GGA-PBEsol run on NbS2 (R3m), at 8 GPa (remark: doubtful: it includes the strain energy of another functional's geometry) finished: enthalpy difference with respect to the 2H (trigonal prismatic) structure = -13.88 meV/atom
revTPSS run on 1T-MoTe2, at 1 GPa (remark: doubtful: it includes the strain energy of another functional's geometry) finished: enthalpy difference with respect to the 2H (trigonal prismatic) structure = 179.7 meV/atom